{"formula": "monoclinic BaBi2S3O3", "sg": "Cm, no. 8", "xc": "r2SCAN", "remark": "doubtful: the cell and its end members may not have kept one structure", "mixing energy relative to BaBi2O6 and BaBi2S6 in the P-31m structure [meV per atom]": -9.699}